First-principles data

Sr2Mg2SiGe in P2_1/m, no. 11 by PET-OMAD-S (machine-learned potential) (remark: without LO-TO splitting) => top optical phonon 283 cm-1